Simulation summary

## LaNb$_7$O$_{12}$ [P2$_1$/c, no. 14], H$_\text{i}$ defect
a hydrogen-like model (on r2SCAN's band mass) results
remark: a hydrogen-like estimate
defect's donor level, below the conduction-band bottom: 0.04 eV
defect's deepest level, from the nearer band edge: 0.04 eV

## In$_2$GeSiSe$_6$ [P31m, no. 157], neutral Va$_\text{Se}$ defect, Se-rich chemical potentials
r2SCAN+rVV10 results
formation energy: 1.8 eV

## Ag$_3$AsS$_4$ (silver thioarsenate) [Pmn2$_1$, no. 31]
r2SCAN results
formation energy: -0.2 eV per atom

## CaHg$_2$ [P6/mmm, no. 191], (11-22) facet
r2SCAN+rVV10 results
surface energy: 0.8 J/m²

## perovskite CaZrS3 [Pnma]
r2SCAN+rVV10 results
energy of the cheapest swap of two unlike atoms: 1.22 eV

## Ag$_2$CdSiO$_4$ [I-4, no. 82]
G0W0@r2SCAN results
calculated band gap by G0W0: 1.55 eV

## Co2Ge2Tm [I4/mmm]
r2SCAN results
remark: 4f moments left out
net magnetic moment: 0.0 μB per atom

## Sc$_3$Te$_2$S$_2$ [C2/m, no. 12]
r2SCAN+rVV10 results
formation energy: -1.8 eV per atom

## Ga$_{27}$As$_{25}$N$_2$ [P1, no. 1]
HSE06 results
formation energy: -0.4 eV per atom

## CuIn$_2$AsTe$_2$ [Cc, no. 9]
HSE06 results
calculated least direct gap: 0.70 eV
calculated band gap with spin-orbit coupling: 0.53 eV

## HgLi2SnTe4 [I-42m]
r2SCAN+rVV10 results
formation energy: -0.6 eV per atom

## ZrOSe [P2$_1$3, no. 198]
r2SCAN results
shear modulus: 55 GPa
Young's modulus: 145 GPa

## NaYO$_2$ (sodium yttrium oxide) [R-3m, no. 166]
an estimate of Ce³⁺'s light (r2SCAN+U ΔSCF and a learned potential's force constants, scaled to measurement) results
estimated energy of Ce³⁺'s 5d-4f emission: 2.44 eV

## ZnAs [Pbca], (001) surface
band alignment (HSE06, as a correction to r2SCAN+rVV10) results
remark: about 0.4 eV more on a face of like energy
margin for making hydrogen at pH 7 by HSE06: 0.13 eV

## Ba$_2$UO$_5$ [C2/c, no. 15]
HSE06 results
complexity factor of the electrons in HSE06: 2
electron mass in HSE06, in the lightest direction: 3.97 mₑ
least vertical distance from the electrons' band to the next, near its edge, in HSE06: 0.06 eV
assured complexity factor of the electrons in HSE06: 1.8
assured density-of-states mass of the electrons in HSE06: 8.86 mₑ
least vertical distance from the electrons' band to the next, near its edge, in HSE06, up to 5 eV: 0.06 eV

## ZnIn$_2$SnP$_4$ [I-42m, no. 121]
r2SCAN results
volume: 24 Å³ per atom